DFT results

When rhombohedral Mg2HfGeO6 in R3 (R3 chemical order, 100% hetero-pairs) is calculated with rMS-RPBEl (remark: doubtful: it includes the strain energy of another functional's geometry), the energy relative to the R3 order with 46% unlike pairs is 8.107 meV/atom.